Calculated properties

DFT (r2SCAN) run on Hf2VCr3 (R-3m) finished: ΔHf = 0.06 eV/atom
DFT (r2SCAN) run on RhAg3Zn4 (P4/mmm) finished: ΔHf = -0.16 eV/atom